{"compound": "Hf5Sn3", "space_group": "P6_3/mcm, #193", "method": "r2SCAN", "density [g/cm^3]": 11.91, "E_hull (compound itself excluded from the hull) [meV atom⁻¹]": -25, "cohesive energy Ec [eV per atom]": 5.66, "DOS(EF) [per eV per atom]": 0.45}
{"compound": "BaCo2(PO4)2", "space_group": "P-3", "method": "HSE06, on the structure from r2SCAN+U, of the electrons alone, at long wavelengths", "index of refraction calculated with HSE06": 1.612, "birefringence Δn calculated with HSE06": 0.004}
{"compound": "SrIn2Se4", "space_group": "Fddd", "system": "(011) surface", "method": "r2SCAN+rVV10", "surface formation energy [J/m2]": 0.45}
{"compound": "HoMn2", "space_group": "P6_3/mmc, #194", "method": "r2SCAN", "integrated solar absorptance A_sol of an optically flat surface [%]": 46, "daylight transmittance at a film thickness of 10 nm [%]": 30, "quasi-static Q_LSPR (−ε1/ε2) at 633 nm": 0.09, "reflectance at 633 nm [%]": 53, "mean imaginary relative permittivity ε″ due to interband transitions in the 800–2500 nm range": 35.0, "mean absorption cross section per unit volume of a small sphere in water at wavelengths from 700 to 1350 nm [μm² per μm³]": 5.4}
{"compound": "SrZrN2", "space_group": "P4/nmm, #129", "method": "r2SCAN+rVV10", "density [g/cm^3]": 5.08, "E_hull (compound itself excluded from the hull) [meV atom⁻¹]": 19, "cohesive energy Ec [eV per atom]": 5.98}
{"compound": "Y2HfN2", "space_group": "Immm, #71", "method": "r2SCAN", "E_form [eV per atom]": -1.46}
{"compound": "MgGeP2", "space_group": "I-42d", "method": "r2SCAN", "average volume per atom [Å^3/atom]": 22.1}
{"compound": "huntite-type PrGa3(BO3)4", "method": "r2SCAN", "B0 [GPa]": 191}
{"compound": "ZrZn", "space_group": "Pm-3m", "method": "r2SCAN", "ωp,mid/ωp,max (principal values)": 1, "integrated solar absorptance A_sol of an optically flat surface [%]": 45, "daylight transmittance at a film thickness of 200 nm [%]": 0.00, "quasi-static Q_LSPR (−ε1/ε2) at 555 nm": 0.01, "reflectance at 555 nm [%]": 58, "ΔR between polarizations at 555 nm [points]": 0}
{"compound": "rutile SnO2", "space_group": "P4_2/mnm, #136", "method": "r2SCAN, harmonic", "maximum phonon frequency (r2SCAN) [cm^-1]": 764, "r2SCAN minimum phonon frequency ω_min over cell-doubling modes (< 0 if imaginary) [cm^-1]": 83, "ratio of the frequencies just above and just below the lowest phonon gap in r2SCAN (1 for a gapless spectrum)": 1.2, "harmonic ρc_v(298 K) from r2SCAN [MJ/(m³·K)]": 2.528}
{"compound": "YVFe11", "space_group": "Imm2, #44", "method": "r2SCAN+DMFT at 600 K with a fixed double counting", "change in resistivity ρ on lowering the assumed scattering rate from Γ to Γ/10 [%]": 7, "paramagnetic DMFT electronic thermal conductivity at 600 K [W/m-K]": 14.8}
{"compound": "NaIrGe2As", "space_group": "I4mm, #107", "method": "r2SCAN", "B0 [GPa]": 87}